Simulation summary

O vacancy near the interface of SiO2 on polar GaN surfaces, a-SiO2/GaN(0001) Ga-face, interface 1, 5.8 Å into the a-SiO2, site bonded to 2 Si by TASK (remark: one site in one model; a metastable level in HSE06; includes a wider rearrangement of the stack; not converged with the cell's size; the same calculation in HSE06 missed its lab check) → transition level above valence band of GaN (+2/+1) 2.81 eV, transition level above valence band of GaN (+1/0) 1.40 eV
a Ga vacancy near the interface of Al2O3 on GaN(0001), 1.6 Å into the GaN from interface 2, the N face, (000-1), of GaN against Al2O3, at a site bonded to 4 N by HISS (remark: one site in one model; not converged with the cell's size; the same calculation in HSE06 missed its lab check) → transition level above valence band of GaN (-2/-3) 3.13 eV
threefold-coordinated Si atom with one dangling bond and three N neighbours, near the interface between Si3N4 and the polar faces of GaN, GaN(000-1)/a-Si3N4, N face, interface 2, distance 5.1 Å into a-Si3N4 by HISS (remark: one site in one model; the same calculation in HSE06 missed its lab check) → transition level above valence band of GaN (+1/0) 1.92 eV
interstitial H near the interface of pseudomorphic Al0.25Ga0.75N on GaN(0001), 5.0 Å into the Al0.25Ga0.75N from interface 1, the Ga face, (0001), of GaN against Al0.25Ga0.75N, bonded to 1 Ga + 1 N at charge +1, bonded to 1 Al + 2 Ga at charge -1 by HISS (remark: one site in one model; one charge is only metastable; the same calculation in HSE06 missed its lab check) → transition level above valence band of GaN (+1/0) 4.26 eV